Simulation summary

1. CsRbHOBr (No. 8): HSE06+BSE binding energy of the lowest direct exciton 0.841 eV, energy of the lowest bright exciton 3.883 eV, refractive index at 589 nm with excitons 1.753